{"formula": "ordered W0.5Mo0.5O3", "sg": "C2/m", "xc": "SCAN", "remark": "doubtful: it includes the strain energy of another functional's geometry", "energy relative to the Cmm2 (form 1) structure [meV/atom]": 65.51}